Computed values

At the PET-MAD-S 1.6 (machine-learned potential) level, SnInCaH in P3m1, #156 shows an E_form of -0.36 eV/atom.